DFT results

| Crystal | Space group | System | Functional | Remark | Result |
|---|---|---|---|---|---|
| Ca$_{2}$NCl | P$\bar{3}$m1, no. 164 | - | DFT (PBE) | - | Voigt–Reuss–Hill shear modulus 27.66 GPa; Hill-averaged Young's modulus 71.02 GPa; elastic stiffness c11 118.0 GPa; elastic stiffness c12 38.24 GPa; elastic stiffness c13 12.85 GPa |
| Mo6PbSe4S4 | P-1 | +0.5% biaxial strain in the (001) plane | GFN1-xTB (tight binding) | doubtful: the average over energy may be far from the value at the Fermi level itself, and can even change the other way | near-Fermi-level density of states (DOS, window half-width ≈ 0.4 eV) 0.632 states/eV per atom |
| Sn$_{4}$Se$_{5}$Te$_{3}$ | P3m1, no. 156 | - | DFT (PBE) | - | near-Fermi-level density of states (DOS, window half-width ≈ 0.4 eV) 0.510 states/eV per atom |
| Ti$_{2}$CS$_{2}$ | I4/mmm, no. 139 | under +2.25% shear between [110] and [001] | r²SCAN+rVV10 | - | calculated band-gap energy 0.00 eV |